With r²SCAN ΔSCF on r²SCAN+rVV10 geometries, we obtain for an N atom (in C5H14NOSn; bonded to 2 C and Sn, and to Zn of the surface) of the adsorbed product of the step O-Sn(iPr)(NMe2)2* + H2O → O-Sn(iPr)(NMe2)(OH)* + HNMe2 (earlier: Sn(iPr)(NMe2)3 binds at O-H and loses NMe2 as HNMe2) on hydroxylated wz-ZnO(0001) (5.6 μ-OH nm⁻²) (adsorbate coverage of 0.92 per nm²) (remark: not checked against measurements; the slab has an unscreened polarization field; the product may have lower forms) a core-level N 1s binding-energy shift (relative to N bonded to 2 C and Sn in gaseous Sn(iPr)(NMe2)3) of -1.70 eV, an initial-state part of the N 1s shift (relative to N bonded to 2 C and Sn in gaseous Sn(iPr)(NMe2)3) of -0.48 eV and a final-state (screening) part of the N 1s shift (relative to N bonded to 2 C and Sn in gaseous Sn(iPr)(NMe2)3) of -1.22 eV.
Calculations on the first intermediate in the aqueous cleavage of the Si-Si bond of SiH2-Si on an edge of a ten-atom cage cut from silicon and capped with H, as on a (100) face (a cluster model of silicon) by F⁻ with NH4⁺ (3 further explicit waters, etchant at 1 mol/L, its parts already together, associative path; at this point: adduct) with B3LYP-D4/C-PCM yield a Si–Si distance to the leaving group of 2.353 Å, a new-bond length d(Si–F) of 1.981 Å and an angle between the newly formed bond and the leaving-group bond of 87 deg.
Calculations on a Sn atom occupying an Al lattice site (Sn_{Al}) in vanadium aluminum carbide in P6_3/mmc with DFT (r2SCAN) yield a magnetic moment on the Sn atom of 0 μB, a relaxation volume of 5.4 Å3, a d_min(Sn-V) of 2.75 Å and a d_min(Sn-Al) of 2.96 Å.
Calculations on the band of the O-H stretch of OH bonded to Hf and Si (one mode per cell) at the reacting site after the step O-H* + Hf(OiPr)4 → O-Hf(OiPr)3* + iPrOH on OH-terminated α-cristobalite SiO2(101) with 4.9 single Si-OH groups per nm² (supercell cross-section 1.6 nm²) with DFT-PBEsol (remark: such values missed their lab check in r2SCAN+rVV10; another conformer than in r2SCAN+rVV10; the product may have lower forms) yield a harmonic vibrational frequency of 3455 cm⁻¹.
With hybrid DFT (HSE06), we obtain for Li on Ga's site next to Zn on Ga's site in beta-Ga2O3 in C2/m (in its lowest form at each charge) (remark: not checked against measurements) a relaxation volume of the defect with charge 0 of 8.2 Å3.
Calculations on polar orthorhombic (Pca21) ZrO2 with Si on 3.12% of the cation sites and Ti on 3.12% of the cation sites (stress-free, one quasi-random Zr30SiTiO64 cell, single domain, axis 1 the long one and 3 along the polarization as counted from fluorite) with DFT (LDA) (remark: not checked against measurements; the polar phase is strongly distorted) yield a 31 component of the piezoelectric strain tensor d of 6.4 pm/V, a 32 component of the piezoelectric strain tensor d of -9.2 pm/V, a 15 component of the piezoelectric strain tensor d of -0.9 pm/V and a 24 component of the piezoelectric strain tensor d of 18.4 pm/V.
With TASK on r²SCAN geometries, we obtain for Ce-substituted cubic SrTiO3 (Pm-3m) ([Ce] = 1.0×10²¹ cm⁻³, 6.25% of Sr sites) (neutral dopants in a periodic supercell, undoped r2SCAN lattice parameters, without SOC) (remark: not checked against measurements; forms that distort the whole host were lower) a calculated mean energy of the majority-spin Ce f level in the gap (above the valence band edge) of 2.41 eV, a calculated bottom of the majority-spin Ce f level in the gap (above the valence band edge) of 2.38 eV, a calculated top of the majority-spin Ce f level in the gap (above the valence band edge) of 2.41 eV, a filling of the majority-spin Ce f level in the gap of 100 % and a share on Ce of the majority-spin Ce f level in the gap of 94 %.
With ωB97M-V//ωB97X-D3(BJ), we obtain for the gas-phase dissociative ionization e⁻ + NbF4(NEtMe) → NbF4⁺ + NEtMe + 2 e⁻ (remark: not checked against measurements) a thermochemical threshold at 0 K of 11.23 eV.
Calculations on Ce on Li's site in ferroelectric LiTaO3 in R3c with hybrid DFT (HSE06) yield a shortest Ce–O bond length, q = +3 of 2.14 Å, a cerium displacement from the lattice site in the +3 charge state of 0.44 Å, a shortest Ce–O bond length, q = +2 of 2.24 Å, a cerium displacement from the lattice site in the +2 charge state of 0.51 Å, a shortest Ce–O bond length, q = +1 of 2.24 Å and a cerium displacement from the lattice site in the +1 charge state of 0.56 Å.
With HSE06 + transition-state theory with a kT/h prefactor, we obtain for a regular N atom near the interface of nitrided SiO2 on the polar faces of 4H-SiC (1.2 Å into the amorphous SiO2 from interface 1, the Si face, (0001), of 4H-SiC against nitrided SiO2, total charge +1, reaction: H in a bond of the channel → H on the interface's N) (remark: one path at one site in one model; not checked against measurements) a log10 of the forward rate constant (s⁻¹) from the ZPE-corrected barrier at 125 °C of 9.3, a log10 of the forward rate constant (s⁻¹) from the ZPE-corrected barrier at 400 °C of 11.0, a log10 of the reverse-reaction rate per second with zero-point vibrational energy correction, 125 °C of -13.2 and a log10 of the reverse-reaction rate per second with zero-point vibrational energy correction, 400 °C of -2.3.
With optB86b-vdW on r²SCAN geometries, we obtain for Fe impurity in cobalt disilicide in Fm-3m (chemical potentials bounded by the elemental phases or spontaneous vacancy formation, competing compounds not considered) (remark: the same calculation in r2SCAN missed its lab check; this route is in doubt) an activation energy for Co-vacancy-mediated diffusion at equilibrium under Co-rich conditions, referenced to the most stable site of 5.62 eV and an equilibrium activation energy for diffusion by the Co vacancy mechanism, relative to its most stable site (Si-rich limit) of 2.97 eV.
Calculations on the O-transfer step from adsorbed CH2CHCH(CH2)O to the Rh(100) surface, CH2CHCH(CH2)O* → CH2CHCHCH2* + O* with optB88-vdW//rev-vdW-DF2 (remark: the same calculation in rev-vdW-DF2 missed its lab check) yield an activation energy from the adsorbed reactant of 0.62 eV.
Calculations on the reaction SiH2Cl2(g) → SiHCl2* + H* (dissociative adsorption) at the two atoms of one dimer (bare Si and bare Si) on clean Si(001)-2×1 (2.36 nm² cell) with rev-vdW-DF2//r²SCAN+rVV10 (remark: r2SCAN+rVV10 missed its lab check on barriers) yield an Ea from the adsorbed state of 0.32 eV and an energetic span of the reaction path (largest rise from any state to a later one) of 0.32 eV.
With LAK on r²SCAN geometries, we obtain for germanium (space group Fd-3m) substitutionally doped with magnesium to 6.8×10²⁰ atoms/cm³ (1.56 atomic percent) (periodic dopants in charge state q = 0, undoped lattice parameters from r2SCAN, w/o SOC, CB edge taken as Ec(L)) (remark: not checked against measurements) a hole–dopant coupling strength (RMS matrix element × cell volume, Δk = 0.55 Å⁻¹, 0.38 eV from the VBM) of 160 eV Å³.
Calculations on AlI3 on Al-terminated Al3Ta(110) with 5.7 I atoms per nm² preadsorbed (cell cross-section 1.4 nm^2) with optB88-vdW//rev-vdW-DF2 (remark: the same calculation in rev-vdW-DF2 missed its lab check on clean surfaces; the layer rearranges into a higher form than its reference, and a lower one may exist; an adsorbed state may be short-lived) yield a binding energy to the surface (negative if bound) of 0.11 eV and a change in E_ads with respect to the pristine surface (positive = less strongly bound) of 2.71 eV.
Calculations on a Si dangling bond (backed by three O) near the interface of SiO2 on Si(001) (3.1 Å into the amorphous SiO2 from interface 1, total charge 0, reaction: Si• + HF → Si-F + H) with r²SCAN + harmonic transition-state theory (remark: one path at one site in one model; the products have a lower arrangement; only H's modes are counted, with one too many at the saddle; no tunnelling; not checked against measurements) yield a kH/kD for the reverse reaction at 125 °C of 0.6 and a kH/kD for the reverse reaction at 400 °C of 0.8.
Calculations on the metal atom (of those within 4 Å) whose 1s level changes most at an O vacancy (charge +2) in amorphous In-Ga mixed oxide with a molar In-to-Ga ratio of 1:1 with HSE06 ΔSCF on r²SCAN geometries (remark: not checked against measurements; a learned potential made the glass; without the cell's charged background, about 0.2 eV higher per unit of positive charge; some sites include a lasting rearrangement of the glass) yield a mean Ga 2p core-level binding-energy shift over 11 Ga sites (relative to the Ga mean in the defect-free film) of 0.12 eV, a minimum Ga 2p core-level binding-energy shift over 11 Ga sites (relative to the Ga mean in the defect-free film) of -0.71 eV, a highest Ga 2p core-level shift among 11 Ga sites, relative to the mean Ga 2p binding energy of the defect-free film of 0.81 eV, a ΔEB(Ga 2p) relative to the Ga average in the defect-free film (mean of the 5 sites coordinated to 4 O) of 0.47 eV and a ΔEB(Ga 2p) relative to the Ga average in the defect-free film (mean of the 6 sites coordinated to 5 O) of -0.17 eV.
With LAK on r²SCAN geometries, we obtain for Ge-doped BAs (F-43m, 6.25% of B sites substituted, 2.3×10²¹ cm⁻³) (neutral dopants in a periodic supercell, undoped r2SCAN lattice parameters, without SOC) (remark: not checked against measurements) a height of the Fermi level above the conduction band bottom for rigid-band doping of the pure crystal to the same free-electron density of 0.436 eV and an electronic density of states at EF from the undoped band structure, rigidly filled with the same number of conduction electrons of 9.3e+21 per eV per cm³.
Calculations on interstitial H in amorphous In-Ga-Zn-O with an In:Ga:Zn atomic ratio of 1:3:6 (model 1 (154 atoms/cell)) with HSE06 (relaxed in HSE06) + transition-state theory with r²SCAN prefactors (remark: a learned potential made the glass; the activation energy is too high, to judge by measurements) yield a base-10 logarithm of the diffusivity prefactor D0 in cm²/s in the +1 charge state, 100–400 °C of -1.6.
With LC-ωPBE-D3(BJ)/SMD//B3LYP-D4, we obtain for the aqueous cleavage of the Si-B bond of Si(OH)3-BH3⁻ (a cluster model of boron-doped silicon) by F⁻ (1 M etchant, +3 explicit H2O, dissociative route) (remark: this method missed its lab check; continuum solvation is poor at so high a charge) a Gibbs free energy of the reactant complex relative to the separated reactants at 25 °C of 39.2 kJ/mol, a TS1 Gibbs energy minus the sum of the isolated reactant Gibbs energies (H transfer, T = 25 °C) of 153.7 kJ/mol, a free energy at 25 °C of the 1st intermediate, before bond scission, taking the separated reactants as zero of 65.3 kJ/mol, a ΔG(TS2, 3 H transfers) vs. separated reactants at 25 °C of 92.0 kJ/mol, a relative Gibbs free energy of intermediate 2 at 25 °C (bond broken and not replaced, separated reactants = 0) of 67.5 kJ/mol and a Gibbs energy of the third activated complex (Si-F bond forming) minus the summed Gibbs energies of the individual reactants at 25 °C of 97.2 kJ/mol.
With r²SCAN+rVV10, we obtain for the previously adsorbate-free (110) face of GaAs loaded with 2.2 HBr per square nanometer (1.35 nm^2 surface supercell) a pre-modification mean Bader charge of surface As that becomes bonded to 1 added H of -0.63 e, a mean QTAIM (Bader) atomic charge of surface As in the modified surface, 1 added H attached of -0.30 e, an initial mean bond distance to back-bonded Ga neighbours, intact bonds, for surface As that takes up 1 added H of 2.435 Å and a final mean length of surviving As–Ga back bonds at surface As coordinated by 1 added H of 2.456 Å.
With DFT-PBEsol, we obtain for wurtzite AlN with Fe on 4.17% of the cation sites (stress-free, one quasi-random Al46Fe2N48 cell, uniform polarization reversal through the layered hexagonal structure) (remark: the same calculation in r2SCAN+rVV10 missed its lab check; real films switch at far lower fields) an intrinsic coercive field from the maximum slope of the switching path, forward of 27.2 MV/cm and an intrinsic Ec from the steepest slope of the path (backward) of 27.2 MV/cm.
Calculations on a Ge dangling bond (backed by two Ge and one O) near the interface of HfO2 on Ge(001) (0.4 Å into the Ge from interface 2, the lower (001) face of Ge against HfO2, total charge 0, reaction: Ge-H → bare Ge + H on a nearby anion) with RPBE (remark: one path at one site in one model; not checked against measurements) yield a forward activation energy of 0.05 eV, an Ea,rev of 1.02 eV and an energy of reaction (final minus initial state) of -0.96 eV.
With r²SCAN on HSE06 geometries, we obtain for the C–Ga complex (C_{O}–Ga_{Zr}) in monoclinic zirconia (charge 0, spin 1/2, on the O site with 3 Zr at a mean 2.09 Å, about C1 symmetry, nucleus: Zr with 7 O at 2.05 to 2.30 Å and 1 C at 2.76 Å, 2.76 Å from the atom with the most spin) (remark: this charge is never the stable one) a quadrupole interaction constant eQV_zz/h for zirconium-91 of -27.2 MHz and a net unpaired spin inside the atomic Voronoi polyhedron of 0.043 electrons.
Calculations on the reaction NH3 → NH2* + H* (dissociative adsorption) on clean (111) surface of Pt (periodic surface cell, 1.07 nm²) with r²SCAN+rVV10 (remark: its electronic state is in doubt) yield a Bader net atomic charge on the reacting N atom, transition state of -0.95 e and a Bader net atomic charge on the reacting H atom, transition state of 0.17 e.
Calculations on a Na atom occupying an Al lattice site (Na_{Al}) in wurtzite aluminum nitride (charge -1, spin 1/2, about Cs symmetry, nucleus: N with 3 Al at 1.80 to 1.82 Å and 1 Na at 2.17 Å, 3.61 Å from the atom with the most spin, mean of 2 alike) with r²SCAN on HSE06 geometries yield a ¹⁴N nuclear quadrupole coupling constant of -0.60 MHz and a net unpaired spin inside the atomic Voronoi polyhedron of 0.041 electrons.
With rev-vdW-DF2 on r²SCAN+rVV10 geometries, we obtain for the reaction Si-N + H2S → Si-SH + H-N of one molecule with one Si-N bond in Si2N2O (amorphous) (one representative scissile bond of 1.75 Å making angles of 87° and 134° at N, first shells: 1 O and 3 N around the attacked Si, 3 Si around the leaving N) (remark: the same calculation in r2SCAN+rVV10 missed its lab check on reaction energies; a learned potential made the glass; the attacked bond doesn't fully break) a product-state energy with the free molecule plus empty glass as the zero of energy (negative = more stable) of 2.62 eV.
Calculations on an Al atom (bonded to 2 C and Cl, and to O of the surface) of intact adsorbed AlMe2Cl on bare monoclinic HfO2(001) (coverage 0.95 per nm²) with r²SCAN ΔSCF on r²SCAN+rVV10 geometries (remark: not checked against measurements; the surface is metastable, as it has a lower form; a bond of the surface opens) yield a chemical shift of the aluminum 2p3/2 binding energy relative to aluminum bound to 2 C and Cl in vapour-phase dimethylaluminium chloride of -1.85 eV, an initial-state part of the Al 2p3/2 binding-energy shift relative to Al bonded to 2 C and Cl in gas-phase AlMe2Cl of -0.62 eV and a final-state relaxation contribution to the Al 2p3/2 BE shift with respect to the Al atom bonded to 2 C and Cl in the gas-phase dimethylaluminum chloride molecule of -1.23 eV.
Calculations on a surface O atom (bonded to 2 Al, and to Al of the adsorbate; level with the adsorbate-free surface's top heavy atom; one of 3 alike) beside the adsorbed product of the step O-H* + (O)2AlEt* → (O)3Al* + C2H6 (earlier: AlEt3 monomer binds at O-H and loses Et as C2H6, then the grafted group loses Et as C2H6 to another O-H) on hydroxylated α-Al2O3(0001) slab carrying 15.3 bridging OH groups per square nanometer of surface (adsorbate coverage of 0.73 per nm²) with r²SCAN+rVV10 (remark: the product may have lower forms) yield a minimum bond distance r_min(O–Al) of 1.79 Å, an O-Al bond length (max) of 1.88 Å and an O–Al bond length to the adsorbate of 1.73 Å.
With HSE06 ΔSCF, we obtain for an O atom (bonded to 2 Hf at 2.00 to 2.01 Å and 1 La at 2.32 Å; 4.9 Å from the defect's centre; 2.3 Å into the amorphous HfO2 from the SiO2/HfO2 interface nearest the channel's upper face) at an O vacancy with added H (charge +1; at the SiO2/HfO2 interface nearest the channel's upper face) in a stack of La-doped HfO2/SiO2 on Si(001) (remark: atoms' shifts narrowly missed their lab check; one small model of the interface; includes a wider rearrangement of the stack; atoms move off their sites) an O 1s core-level shift (CLS) referenced to the same atom in the defect-free cell of 0.09 eV.
With DFT (r2SCAN), we obtain for layered hexagonal (held flat) AlN with Ca on 16.7% of the cation sites and Ti on 16.7% of the cation sites (clamped to the wurtzite phase's (0001) plane at -1% biaxial strain, one quasi-random Al32Ca8Ti8N48 cell) (remark: the same calculation in HSE06 missed its lab check) a calculated E_gap (counting any defect levels) of 0.87 eV.
With DD-PBE0 on HSE06 geometries, we obtain for Y on Zr's site next to a vacancy of O in ZrSiO4 in I41/amd (charge 0, spin 1/2, about Cs symmetry, nucleus: O with 1 Si at 1.63 Å and 2 Zr at 2.13 to 2.32 Å, 3.31 Å from the atom with the most spin, mean of 2 alike) (remark: this charge is never the stable one; the sign means little, as η is near 1) a CQ(¹⁷O) of -2.94 MHz.